- ZnNa4P2 [R-3m]: r2SCAN m_e* 0.23 m0